First-principles data

CdAg2AuSc4 (space group R-3m, No. 166)
functional: r2SCAN meta-GGA
lattice parameter a: 4.855 Å
c-axis length: 23.77 Å
density: 7.238 g/cm³
mean distance to the closest neighbouring atom: 2.903 Å
average distance d_avg from Ag to the 14 nearest atoms: 3.175 Å

Ag2Ba (space group P6/mmm, No. 191)
functional: r2SCAN meta-GGA
lattice parameter a: 4.868 Å
c-axis length: 4.336 Å
density: 6.587 g/cm³
mean distance to the closest neighbouring atom: 3.057 Å
average distance d_avg from Ba to the 12 nearest atoms: 3.550 Å

Fe2Pt3Ni (space group P4/mmm)
functional: r2SCAN meta-GGA
lattice parameter a: 2.719 Å
c-axis length: 11.07 Å
density: 15.33 g/cm³
mean distance to the closest neighbouring atom: 2.657 Å
average distance d_avg from Ni to the 12 nearest atoms: 2.666 Å

MnCo2Ga4 (space group P4/mmm)
functional: GGA-PBEsol
lattice parameter a: 3.977 Å
density: 8.272 g/cm³
mean distance to the closest neighbouring atom: 2.430 Å
average distance d_avg from Ga to the 12 nearest atoms: 2.650 Å

Pt2Fe2V (space group C2/m, No. 12)
functional: GGA-PBEsol
remark: doubtful
lattice parameter a: 8.328 Å
lattice parameter b: 3.728 Å
c-axis length: 5.931 Å
density: 13.97 g/cm³
mean distance to the closest neighbouring atom: 2.610 Å
angle β between the conventional lattice vectors a and c: 134.5 degrees

CoTi (space group Pm-3m, No. 221)
functional: GGA-PBEsol
lattice parameter a: 2.937 Å
density: 7.002 g/cm³
mean distance to the closest neighbouring atom: 2.543 Å
average distance d_avg from Ti to the 8 nearest atoms: 2.543 Å
observed: a = 2.99 Å (A2, probably ordered as B2 type)

BaNiSn (space group C2/m)
functional: r2SCAN meta-GGA
remark: doubtful
lattice parameter a: 12.71 Å
c-axis length: 6.030 Å
mean nearest-neighbor distance dNN(Ba): 2.987 Å

Zn3Cd3S2Te4 (space group Pm, No. 6)
functional: r2SCAN meta-GGA
lattice parameter a: 7.520 Å
lattice parameter b: 4.298 Å
c-axis length: 10.55 Å
density: 5.394 g/cm³
mean distance to the closest neighbouring atom: 2.554 Å
angle β between the conventional lattice vectors a and c: 90.31 degrees

LaFI2, sheet, two layers, parallel, I over La
functional: HSE06+D3
lattice parameter a: 4.286 Å
mean distance to the closest neighbouring atom: 2.899 Å
thickness excluding van der Waals radii: 12.55 Å
distance between the centres of the two layers: 8.110 Å

GaHf2C (space group R3m, No. 160)
functional: r2SCAN meta-GGA
lattice parameter a: 3.265 Å
c-axis length: 21.13 Å
density: 11.20 g/cm³
mean distance to the closest neighbouring atom: 2.428 Å
average distance d_avg from C to the 6 nearest atoms: 2.261 Å

indium(I) sulfide (space group R-3m, No. 166)
functional: r2SCAN meta-GGA
lattice parameter a: 3.934 Å
c-axis length: 33.87 Å
density: 5.744 g/cm³
mean distance to the closest neighbouring atom: 2.815 Å
average distance d_avg from S to the 6 nearest atoms: 2.843 Å
observed: In2S (phase not stated): density 5.87 g/cm³

4H-silicon carbide (space group P63mc, No. 186)
functional: HSE06 hybrid DFT
lattice parameter a: 3.071 Å
c-axis length: 10.05 Å
density: 3.244 g/cm³
mean distance to the closest neighbouring atom: 1.880 Å
average distance d_avg from Si to the 4 nearest atoms: 1.882 Å
observed: a = 3.081, c = 10.085 Å (4H), density 3.21 g/cm³ (4H)

Zn2Rh3Cr (space group P4/mmm, No. 123)
functional: GGA-PBEsol
lattice parameter a: 2.964 Å
c-axis length: 8.957 Å
density: 10.37 g/cm³
mean distance to the closest neighbouring atom: 2.556 Å
average distance d_avg from Rh to the 8 nearest atoms: 2.574 Å

RhTa (space group P4/mmm, No. 123)
functional: r2SCAN meta-GGA
lattice parameter a: 2.858 Å
c-axis length: 3.836 Å
density: 15.04 g/cm³
mean distance to the closest neighbouring atom: 2.786 Å
average distance d_avg from Ta to the 12 nearest atoms: 2.810 Å

WMoAs2Br2 (space group P3m1)
functional: r2SCAN+D3(BJ)
lattice parameter a: 3.277 Å
c-axis length: 13.18 Å
density: 7.983 g/cm³
mean distance to the closest neighbouring atom: 2.565 Å
average distance d_avg from As to the 3 nearest atoms: 2.550 Å

SnBiTe3 (space group P21/m)
functional: r2SCAN+rVV10
lattice parameter a: 7.525 Å
lattice parameter b: 4.330 Å
c-axis length: 10.62 Å
density: 7.074 g/cm³
mean distance to the closest neighbouring atom: 3.019 Å
angle β between the conventional lattice vectors a and c: 105.3 degrees